Calculated properties

Q: What does r2SCAN with independent particles and HSE06's gap, at 589 nm give for rhombohedral EuSiF$_6$ in R-3m (gap: HSE06, wavelength: 589, thickness: 500)?
A: The n at 589 nm (for ħω < direct E$_g$) is 1.50 and the Δn at 589 nm (for hν < direct E$_g$) is 0.017.

Task: estimate the r2SCAN meta-GGA result for MnVF6 in P21/c.
Answer: average volume per atom 13.3 A^3/atom

Task: estimate the evGW0 result for orthorhombic K$_2$P$_3$ in Fmmm.
Answer: calculated E$_{gap}$ 2.12 eV

Q: What does r2SCAN meta-GGA give for half-Heusler titanium cobalt antimonide?
A: The average volume per atom is 16.7 A^3/atom.

Task: estimate the HSE06 hybrid DFT result for Lu2CI2 in R-3m.
Answer: calculated minimum vertical gap between the valence and conduction bands 1.29 eV

Q: What does r2SCAN+rVV10 fit to orders, Monte Carlo give for orthorhombic RbMn$_4$AsSe$_3$ in Amm2 (transition: Néel)?
A: The Néel temperature from energy mapping is 466 K.

Q: What does r2SCAN+U give for monoclinic FeBrCl$_2$ in C2/m?
A: The average volume per atom is 26.1 A^3/atom.

Q: What does r2SCAN+rVV10 give for monoclinic NaV$_3$Se$_4$ in C2/m?
A: The largest site-resolved magnetic moment is 2.21 μB, the saturation magnetization is 0.00 T, the modulus of the electron spin polarization P(E$_F$) is 0.0 % and the energy change from FM to the most stable non-FM ordering is -45 meV per magnetic atom.

Q: What does r2SCAN+U give for triclinic CoFe$_3$O$_6$ in P-1?
A: The calculated E$_{gap}$ is 1.39 eV.

Task: estimate the rev-vdW-DF2 result for rhombohedral ScAlTe$_3$ in R3m.
Answer: theoretical density 4.92 g/cc and formation energy ΔE$_{cp}$ relative to the most competing phases 7 meV/atom

Task: estimate the r2SCAN meta-GGA result for orthorhombic NaSr$_2$ScSe$_4$ in Cmmm.
Answer: average volume per atom 27.6 A^3/atom

Task: estimate the HSE06+D3 result for CdI2-type titanium dibromide in P-3m1.
Answer: average volume per atom 25.3 A^3/atom